First-principles data

When CoSb3C8N8H20F24 (P1) is calculated with r2SCAN+rVV10, the bulk modulus is 20 GPa.
When Sc3GaO6 (P1) is calculated with DFT-r2SCAN, the bulk modulus is 187 GPa.
When Ca7Sn16IrO32 (P1) is calculated with DFT-r2SCAN, the bulk modulus is 78 GPa.
When CsMgI3 (P6_3/mmc) is calculated with r2SCAN+rVV10, the bulk modulus is 15 GPa.